LDA gives the (11-20) surface of YAuSi (space group P63mc) (10.6 Å film) (remark: doubtful: it includes the strain energy of another functional's geometry) a surface energy γ of 1.67 J m-2.
r2SCAN predicts that a TiSe₂(001) slab (space group Fd-3m, No. 227) (7.5-Å-thick slab) has a surface energy γ of 0.40 J m-2.
r2SCAN+rVV10 predicts that a BaLaNO(100) slab (space group Pca2₁, No. 29) (11.1-Å-thick slab) has a surface energy γ of 0.77 J m-2.
rev-vdW-DF2 predicts that an Y₂S₂Se(100) slab (space group Immm, No. 71) (12.0-Å-thick slab) (remark: doubtful: it includes the strain energy of another functional's geometry) has a surface energy γ of 1.06 J m-2.
optB88-vdW gives a Mg₇Sn(100) slab (space group I4/mmm, No. 139) (8.9-Å-thick slab) (remark: doubtful: it includes the strain energy of another functional's geometry) a surface energy γ of 0.79 J m-2.
HSE06 predicts that a La₃Bi₂Se(10-10) slab (space group P-3m1, No. 164) (7.8-Å-thick slab) (remark: doubtful: it includes the strain energy of another functional's geometry) has a surface energy γ of 1.20 J m-2.
HSE06 gives the (001) surface of SrCa2Ir (space group Cmcm) (4.6 Å film) (remark: doubtful: it includes the strain energy of another functional's geometry) a surface energy γ of 0.49 J m-2.
r2SCAN gives a PtPdSi(010) slab (space group Amm2, No. 38) (3.7-Å-thick slab) a surface energy γ of 1.83 J m-2.
LDA gives a Sc₄SnC₂Se(11-20) slab (space group P-6m2, No. 187) (8.5-Å-thick slab) (remark: doubtful: it includes the strain energy of another functional's geometry) a surface energy γ of 1.71 J m-2.
r2SCAN+rVV10 gives a Cr₃C(001) slab (space group Pnma, No. 62) (4.5-Å-thick slab) a surface energy γ of 3.32 J m-2.
r2SCAN gives a NiPt(001) slab (space group I4₁/amd, No. 141) (9.5-Å-thick slab) (remark: doubtful) a surface energy γ of 2.23 J m-2.
r2SCAN+rVV10 predicts that a Mg₂Si(10-10) slab (space group P-62m, No. 189) (12.2-Å-thick slab) (remark: doubtful: it includes the strain energy of another functional's geometry) has a surface energy γ of 1.04 J m-2.
PBEsol predicts that a RhGa₃(100) slab (space group P4₂/mnm, No. 136) (6.5-Å-thick slab) has a surface energy γ of 1.56 J m-2.
vdW-DF3-opt2 predicts that a LaYCu₂O₄(11-20) slab (space group P-3m1, No. 164) (3.7-Å-thick slab) (remark: doubtful: it includes the strain energy of another functional's geometry) has a surface energy γ of 0.79 J m-2.
r2SCAN predicts that the (001) surface of NaLiZnSe2 (space group C2/m) (7.9 Å film) has a surface energy γ of 0.33 J m-2.
HISS predicts that the (100) surface of LaCoSb2 (space group P4/nmm) (8.7 Å film) (remark: doubtful: it includes the strain energy of another functional's geometry) has a surface energy γ of 0.93 J m-2.